First-principles data

Calculations on MoRuGe (P-6m2) with MACE-MPA-0 (machine-learned potential) yield a volume per atom of 14.7 A^3/atom.
With PBEsol, we obtain for Au-site Hg (4-fold site) in Ba2PdAu3Zn4 (No. 115) (1 in 12) an electronic density of states near the Fermi level (within about 0.4 eV) of 0.483 states/eV per atom.